Q: What does PBEsol on HSE06 geometries give for an N vacancy (charge +3; 1.5 Å into the Al0.25Ga0.75N from the interface at the Ga face (0001) of Al0.25Ga0.75N; nearest its centre are O at 0.1 Å, Ga at 1.9 Å and Al at 2.0 Å) in a stack of Al2O3/Al0.25Ga0.75N(0001) interface (remark: atoms' shifts narrowly missed their lab check; one small model of the interface; the glass has partly ordered; includes a wider rearrangement of the stack; atoms move off their sites)?
A: The initial-state N 1s binding-energy shift caused by the defect (one atom 3.1 Å from the defect's centre, the 5th highest in value of 5 sorts there) is 0.76 eV, the initial-state N 1s binding-energy shift caused by the defect (one atom 3.1 Å from the defect's centre, the 4th highest in value of 5 sorts there) is 0.82 eV, the initial-state N 1s binding-energy shift caused by the defect (mean over 2 atoms 3.1 Å from the defect's centre, the 3rd highest in value of 5 sorts there) is 0.91 eV, the defect-induced N 1s core-level binding energy shift (initial-state approximation, single atom at 3.1 Å from the defect centre, 2nd highest in value of 5 groups there) is 0.97 eV, the defect-induced ΔEB(N 1s) (initial state, one atom 3.1 Å from the defect center, highest of 5 distinct values there) is 1.26 eV and the defect-induced ΔEB(N 1s) (initial state, one atom 3.2 Å from the defect center, lower of 2 distinct values there) is 0.97 eV.